Compound & Space group & Case & Functional & Remark & Total energy with respect to the Amm2 configuration with 67% unlike-atom pairs [meV atom⁻¹] \\
\hline
Mg$_{4}$La$_{2}$AuAg & Pm & - & MS-PBEl & doubtful: it includes the strain energy of another functional's geometry & -1.261 \\
Ru$_{2}$PdNi$_{3}$GeSi$_{2}$ & Amm2 & 33% unlike-species pairs, Amm2 ordering & SOGGA & doubtful: it includes the strain energy of another functional's geometry & -16.28 \\
Ba2Mg4CoPt & Pm & - & SOGGA11 & doubtful: it includes the strain energy of another functional's geometry & -0.966 \\